## hexagonal Hf$_5$ZrN$_6$ in P6$_3$/mmc, no. 194
DFT (r2SCAN) results
theoretical bandgap: 0.00 eV

## monoclinic Cu$_4$Al$_4$(TeO$_4$)(SO$_4$)$_7$ in Cm, no. 8
r2SCANh results
theoretical bandgap: 2.05 eV